Formula & Case & Theory & Remark & Result \\
\hline
Ag-doped stepped Ru(10-15) (one dopant atom on the Ru site 3.9 Å below the surface) & - & rev-vdW-DF2 & this method missed its lab check on pure metals & substitution energy (Ag taken from solid Ag, Ru returned to solid Ru) 1.68 eV \\
I_Mo in MoSi$_{2}$(110) (tetragonal, Mo/Si termination, site depth 4.6 Å) & - & r2SCAN+rVV10 on rescaled rev-vdW-DF2 geometries & the same calculation in rev-vdW-DF2 missed its lab check on pure metals & substitution energy (I taken from gaseous HI minus ½ H2, Mo returned to solid Mo) 8.87 eV \\
Si_Ir in the first atomic plane of stepped Ir(211) & - & rev-vdW-DF2 & this method missed its lab check on pure metals & substitution energy (Si taken from solid Si, Ir returned to solid Ir) -1.93 eV; segregation energy (from the like site 4.6 Å deep, negative if this site is favored) -1.74 eV \\
NiSi(111) slab with one Zn atom substituted at the Ni site 4.0 Å below its Ni/Si-terminated surface & axes b < a < c & rev-vdW-DF2 & this method missed its lab check on pure metals & substitution energy (Zn taken from solid Zn, Ni returned to ferromagnetic solid Ni) 2.01 eV \\
substitutional As atom in the top layer of Rh(100) & - & BEEF-vdW on rescaled rev-vdW-DF2 geometries & the same calculation in rev-vdW-DF2 missed its lab check on pure metals & substitution energy (As taken from gaseous AsH3 minus 3/2 H2, Rh returned to solid Rh) -2.23 eV; segregation energy (from the like site 3.7 Å deep, negative if this site is favored) -1.47 eV \\
substitutional Sb at a site 2.1 Å below the Cu(111) surface & - & r2SCAN+rVV10 on rescaled rev-vdW-DF2 geometries & the same calculation in rev-vdW-DF2 missed its lab check on pure metals & substitution energy (Sb taken from gaseous SbH3 minus 3/2 H2, Cu returned to solid Cu) -0.54 eV; segregation energy (from the like site 4.1 Å deep, negative if this site is favored) 0.05 eV \\
substitutional Cu at a site 4.4 Å below the Mo(110) surface & - & RPBE on rescaled rev-vdW-DF2 geometries & the same calculation in rev-vdW-DF2 missed its lab check on pure metals & substitution energy (Cu taken from solid Cu, Mo returned to solid Mo) 1.06 eV \\
Ge_Si in TiSi$_{2}$(111) (C54 phase, Si termination, depth 4.4 Å) & axes a < b < c & BEEF-vdW on rescaled rev-vdW-DF2 geometries & the same calculation in rev-vdW-DF2 missed its lab check on pure metals; the clean surface is partly reconstructed & substitution energy (Ge taken from solid Ge, Si returned to solid Si) 0.40 eV \\
single N-for-Ta substitution 4.2 Å under the terminating Si plane of TaSi$_{2}$(10-12) & N relaxes off the site & BEEF-vdW on rescaled rev-vdW-DF2 geometries & the same calculation in rev-vdW-DF2 missed its lab check on pure metals & substitution energy (N taken from gaseous NH3 minus 3/2 H2, Ta returned to solid Ta) 5.15 eV \\